Simulation summary

## Fe_W in free-standing monolayer 2H-WSe2
r²SCAN+rVV10 results
remark: a lower bound, as the guest's own compounds aren't counted; not checked against measurements
formation energy at q = 0 under tungsten-rich conditions with body-centered cubic iron as the Fe source: 2.67 eV
formation energy at q = 0 under selenium-rich conditions with body-centered cubic iron as the Fe source: 1.05 eV

## Pd adsorbed on free-standing single-layer h-BN
HSE results
remark: a hybrid suits the metal reservoir poorly; not checked against measurements
neutral-state formation energy with face-centred cubic palladium as the reference phase: 2.30 eV

## nitrogen ad-atom on a free-standing InSe sheet one layer thick
rev-vdW-DF2 results
remark: the same atoms are lower as another defect; not checked against measurements
neutral defect formation energy referenced to N2 gas: 3.55 eV

## Ag on S's site in free-standing monolayer 2H-MoS2
HSE results
remark: a lower bound, as the guest's own compounds aren't counted; not checked against measurements
neutral defect formation energy (Mo-rich, Ag from fcc Ag): 1.74 eV
neutral defect formation energy (S-rich, Ag from fcc Ag): 3.21 eV